With r2SCAN+U+rVV10, we obtain for AgP2S6Y [Cc] a mass density of 3.30 g/cc and a formation energy ΔEcp relative to the most competing phases of 5 meV per atom.

Calculations on the BFe3O6(1 2 1) surface [Pnma] (on: cation) with r2SCAN+U yield an energy change upon NH3 adsorption on a metal or metalloid ion of -1.48 eV.

With DFT-r2SCAN, we obtain for the (001) surface of RbCuZrS3 [P21/m] a surface energy γ of 0.33 J m⁻².

With DFT (LDA), we obtain for Ru3Zn [Pmma] a mass density of 11.77 g/cc, a formation energy ΔEcp relative to the most competing phases of 101 meV per atom and a DOS(EF) of 0.86 per eV per atom.

Calculations on Li4Ta7PoO22 [R-3] with r2SCANh yield a formation energy of -2.75 eV/atom.

Calculations on Ti4Mo5Al23 [P4/mmm] with DFT-r2SCAN yield a B0 of 136 GPa.

With DFT-r2SCAN, we obtain for Mo3S4Zn [P1] a B0 of 88 GPa.

Calculations on B2CsIr2 [I4/mmm] with DFT-r2SCAN yield a G of 39 GPa and a modulus of elasticity in tension of 100 GPa.